Simulation summary

[DFT-r2SCAN] Zr2Ir6B(111) in Fm-3m, 18.6 Å film: work function = 5.21 eV
[DFT-r2SCAN] InGa2P2Sb(010) in Imm2, 6.2 Å film: mean nearest-neighbour distance = 2.463 angstrom, slab thickness between the outermost nuclei = 4.981 angstrom, shortest interatomic distance = 2.352 angstrom
[DFT-PBEsol] Ir4Rh5Ni(110) in P4/mmm, 5.7 Å film: surface energy per unit area = 3.01 J m⁻²
[r2SCAN+rVV10] Sn2InSbTe5 in Cmc21 (remark: doubtful: it includes the strain energy of another functional's geometry): formation energy = -0.23 eV per atom
[vdW-DF-cx] Ga2AlBN4 in P-42m, neutral Ga vacancy (VGa), 32-atom cell (remark: doubtful): calculated highest occupied to lowest unoccupied eigenvalue gap = 0.321 eV
[DFT-HSE06] MgCd2Te3 in Cc, Ga substituting for Cd (site 2 of 2), 1 in 12: calculated largest gap near EF = 1.595 eV, calculated highest occupied to lowest unoccupied eigenvalue gap = 0.000 eV
[DFT-r2SCAN] TiMo(010) in Pmmn, 8.9 Å film: surface energy per unit area = 2.41 J m⁻²
[DFT-HSE06] Hf2NbGe2 in P4/mbm: calculated electronic band gap = 0.00 eV